Simulation summary

r²SCAN+U run on manganese dioxide [P42/m], for T = 300 K finished: median mean free path of heat-carrying phonons = 93 nm, median vg of heat-carrying phonons = 4.0 km s⁻¹, median τ of heat-carrying phonons = 21 ps
r2SCAN run on calcium fluorovanadate [P-1] finished: Ca-projected ⟨ωph⟩ = 201 cm⁻¹, V-projected ⟨ωph⟩ = 429 cm⁻¹, O-projected ⟨ωph⟩ = 426 cm⁻¹, F-projected ⟨ωph⟩ = 225 cm⁻¹